Calculated properties

Calculations on a Cd atom occupying a Pb lattice site (site 1 of 4) in Pb4Sn3S6Se [Cm] (1-in-12 replacement) with optB88-vdW yield a substitution energy E_sub of 0.26 eV.
Calculations on Ga substituting for Ge (4-fold site) in Ca2Pd4SnGe3 [C222] (1 in 9) with optB86b-vdW (remark: doubtful: it includes the strain energy of another functional's geometry) yield a substitution energy E_sub of -0.27 eV.
Calculations on a Na atom occupying a La lattice site in LaCuO3 [R-3c] (1-in-8 replacement) with PET-OMAD-S (machine-learned potential) yield a substitution energy E_sub of 4.63 eV.
With PBEsol, we obtain for a Cu atom occupying a Ge lattice site in D019 Mn3Ge (1-in-6 replacement) a substitution energy E_sub of 1.29 eV.
Calculations on a P atom occupying an O lattice site in Ba2Y2Ge2O [I4/mmm] (1-in-5 replacement) with HSE06 yield a substitution energy E_sub of 4.42 eV.
Calculations on a Ga atom occupying a Zn lattice site in LaAuZnAs2 [P3m1] (1-in-9 replacement) with BEEF-vdW (remark: doubtful: it includes the strain energy of another functional's geometry) yield a substitution energy E_sub of 0.48 eV.
With PET-OMAD-S (machine-learned potential), we obtain for a Br atom occupying a Te lattice site (next to 2 Hg and 2 Zn) in HgZn3Te4 [Pmm2] (1-in-16 replacement) a substitution energy E_sub of -0.37 eV.
With PET-OMat-S (machine-learned potential), we obtain for a Si atom occupying an Al lattice site in LaAg3Al2 [P6/mmm] (1-in-12 replacement) a substitution energy E_sub of 0.38 eV.
Calculations on a S atom occupying a P lattice site (3-fold site) in RhNiP [P31m] (1-in-9 replacement) with PET-OMAD-S (machine-learned potential) yield a substitution energy E_sub of 1.05 eV.
Calculations on a Pb atom occupying an In lattice site (site 2 of 2) in InGa2N2As [P3m1] (1-in-8 replacement) with optB88-vdW (remark: doubtful: it includes the strain energy of another functional's geometry) yield a substitution energy E_sub of 1.70 eV.
With HSE06+D3(BJ), we obtain for a Cd atom occupying a Si lattice site in orthorhombic silicon diselenide (1-in-12 replacement) (remark: doubtful: it includes the strain energy of another functional's geometry) a substitution energy E_sub of 2.86 eV.
With rVV10, we obtain for an Ag atom occupying a Pd lattice site in palladium diselenide (PdSe2) [P2_1/c] (1-in-12 replacement) a substitution energy E_sub of 0.71 eV.